Compound	Space group	Functional	ΔEf [eV atom⁻¹]
Ti11HgB24	R-3m	r2SCAN	-0.87